We ran HSE on tetragonal CaGeP2 (I-42d, #122) and found that its theoretical minimum direct band gap is 2.28 eV.
When tetragonal InAlSi2S6 (I4/mcm, #140) is calculated with HSE, the theoretical minimum direct band gap is 3.12 eV.
We ran HSE on monoclinic Zr2TiO6 (C2/c, #15) and found that its theoretical minimum direct band gap is 4.75 eV.
We ran HSE on orthorhombic SmCrS3 (Pnma, #62) (remark: 4f levels left out) and found that its theoretical minimum direct band gap is 1.06 eV.
When monoclinic BiSeO2 (Pc, #7) is calculated with r²SCAN+rVV10, the theoretical minimum direct band gap is 1.82 eV.
When orthorhombic CaV2O5 (Pmmn, #59) is calculated with r²SCAN+U, the theoretical minimum direct band gap is 1.71 eV.
When monoclinic ZnFeAuSe3 (P2_1, #4) is calculated with r²SCAN+rVV10, the theoretical minimum direct band gap is 0.67 eV.
We ran r²SCAN+U on monoclinic CaZn3Fe8O16 (C2, #5) and found that its theoretical minimum direct band gap is 2.26 eV.
We ran r²SCAN+U+rVV10 on monoclinic Sr2CoO3Br (P2_1/m, #11) and found that its theoretical minimum direct band gap is 1.62 eV.
When tetragonal Ba2Sm2Mn2Fe2O11 (P-42m, #111) is calculated with r²SCAN (remark: 4f levels left out), the theoretical minimum direct band gap is 1.09 eV.
We ran r²SCAN+U on orthorhombic Na2CuO2 (Immm, #71) and found that its theoretical minimum direct band gap is 1.62 eV.
We ran HSE on orthorhombic manganese silicon nitride (Pna2_1, #33) and found that its theoretical minimum direct band gap is 4.35 eV.
We ran HSE on trigonal Be3WMo2N6 (P3m1, #156) and found that its theoretical minimum direct band gap is 1.82 eV.
When monoclinic GeV2O5 (C2/c, #15) is calculated with HSE, the theoretical minimum direct band gap is 2.64 eV and the theoretical band gap including spin-orbit coupling is 2.62 eV.
When monoclinic MgCd2FeSn2O8 (C2, #5) is calculated with r²SCAN+U, the theoretical minimum direct band gap is 0.23 eV.
When hexagonal TiVO2 (P6_3/mmc, #194) is calculated with HSE, the theoretical minimum direct band gap is 1.66 eV, the crystal density is 5.61 g/cm³ and the energy above the convex hull of competing phases is 91 meV atom⁻¹.